DFT results

α-cristobalite SiO2(101) with 4.9 single silanols per nm², band of the Si-O stretch of OH bonded to Si (mixed with the bend of OH bonded to Si; motion of the slab's own bonds; the lower in wavenumber of 2 such; 2 modes per cell) at the reacting site before the step O-SiMe3* + SiH2Cl2 → O-SiH2Cl* + SiMe3Cl (earlier: SiMe3(NMe2) binds at O-H and loses NMe2 as HNMe2), 1.6 nm² cell by rev-vdW-DF2 (remark: not checked against measurements) → infrared intensity (per cell, field normal to the surface) 180 km/mol
β-Si3N4(0001) with 6.0 NH2 and 6.0 NH per nm², band of the antisymmetric N-H stretch of hydrogen-bonded NH2 bonded to Si (one mode per cell) at the reacting site after the step N-H* + Si(nPr)(OMe)3 → N-Si(nPr)(OMe)2* + MeOH, 1.5 nm² cell by PBEsol (remark: not checked against measurements; the product may have lower forms; rough, from few k-points) → infrared intensity (per cell, summed over both in-plane directions) 250 km/mol
4H-SiC(0001), with one H on each top Si atom, band of the rock of CH3 bonded to Si (the 3rd highest in wavenumber of 3 such; one mode per cell) at the reacting site after the step Si-H* + SiMe3(NMe2) → Si-SiMe3* + HNMe2, 1.0 nm² cell by r²SCAN+rVV10 (remark: not checked against measurements; the product may have lower forms) → infrared intensity (per cell, field normal to the surface) 0.1 km/mol
hydroxylated (10-10) surface of wurtzite ZnO (3.0 terminal OH/nm², 3.0 bridging OH/nm², 3.0 H2O/nm²), band of the Zn-O stretch of OH2 bonded to Zn (mixed with the antisymmetric Zn-O stretch of OH bonded to three Zn; 4 modes per cell), 1.3 nm² cell by PBEsol (remark: not checked against measurements; rough, from few k-points) → infrared intensity (per cell, summed over both in-plane directions) 170 km/mol
hydroxylated (-111) surface of monoclinic HfO2 with 2.3 terminal OH/nm² and 2.3 bridging OH/nm², band of the skeletal bend at W bonded to five F and two O (mixed with the skeletal bend at Hf bonded to F and six O; one mode per cell) at the reacting site after the step O-H* + WF6 → O-WF5* + HF, 1.3 nm² cell by PBEsol (remark: not checked against measurements; other bonds also changed, which the equation doesn't show; the product may have lower forms; less sure, as it couples to atoms that were held) → infrared intensity (per cell, field normal to the surface) 15 km/mol
dimerized Ge(100)-(2×1) slab with one Ge–SH and one Ge–H bond per dimer (all Ge–SH on the same side of the row), band of the Ge-H stretch of GeH bonded to three Ge (4 modes per cell) at the reacting site after the step S-H* + HfCl4 → S-HfCl3* + HCl, 1.3 nm² cell by rev-vdW-DF2 (remark: not checked against measurements; the product may have lower forms) → infrared intensity (per cell, field normal to the surface) 21 km/mol
Si(110) slab with H atoms on the remaining surface sites, band of the Si-H stretch of SiH bonded to Ge and two Si (2 modes per cell) at the reacting site after the step Si2H6(g) → Si2H5* + H* (at two bonded surface atoms (bare Si and bare Ge)), 1.3 nm² cell by PBEsol (remark: not checked against measurements; the product may have lower forms; rough, from few k-points) → infrared intensity (per cell, summed over both in-plane directions) 100 km/mol
amorphous InGaZnO4 with 6.9 OH per nm², band of the bend of OH bonded to Ga (mixed with the bend of OH bonded to two Zn; one mode per cell) at the reacting site before the step O-H* + O-SiH3* → (O)2SiH2* + H2 (earlier: SiH3(NiPr2) binds at O-H and loses NiPr2 as HNiPr2), 1.2 nm² cell by PBEsol (remark: not checked against measurements; one small patch, and a learned potential made the glass) → infrared intensity (per cell, field normal to the surface) 6.2 km/mol
H2S-covered zinc-blende ZnS(110) (one molecule per topmost Zn, degree of dissociation into SH and H equal to 1/3), band of the wag of SH2 bonded to Zn (mixed with the rock of SH2 bonded to Zn; the higher in wavenumber of 2 such; one mode per cell) at the reacting site after the step S-H* + HfCl4 → S-HfCl3* + HCl, 1.2 nm² cell by r²SCAN+rVV10 (remark: not checked against measurements; the product may have lower forms) → infrared intensity (per cell, field normal to the surface) 3.2 km/mol
clean Mo(110), band of the Mo-C stretch of C bonded to three Mo and O (one mode per cell) at the reacting site after the step W(CO)6 → W(CO)5* + CO*, 1.1 nm² cell by r²SCAN+rVV10 (remark: not checked against measurements; the product may have lower forms) → infrared intensity (per cell, field normal to the surface) 0.1 km/mol
clean Rh(111), band of the Zn-C stretch of CH2 bonded to C and Zn (one mode per cell) at the reacting site after the step ZnEt2 → ZnEt* + Et*, 1.0 nm² cell by rev-vdW-DF2 (remark: not checked against measurements; the product may have lower forms) → infrared intensity (per cell, field normal to the surface) 2.1 km/mol
bare (10-10) facet of GaN, band of the symmetric Ga-N stretch of N bonded to three Ga and Hf (mixed with the skeletal bend at Ga bonded to four N; 2 modes per cell) at the reacting site after the step Hf(NMe2)4 → Hf(NMe2)3* + NMe2*, 1.0 nm² cell by PBEsol (remark: not checked against measurements; the product may have lower forms) → infrared intensity (per cell, field normal to the surface) 0.8 km/mol
clean 2×1-reconstructed Si0.5Ge0.5(001) surface, band of the bend of SiH bonded to two Ge and Si (2 modes per cell) at the reacting site after the step SiH2Cl2(g) → SiHCl2* + H* (at the two atoms of one dimer (bare Si and bare Si)), 2.5 nm² cell by PBEsol (remark: not checked against measurements; the product may have lower forms) → infrared intensity (per cell, field normal to the surface) 0.9 km/mol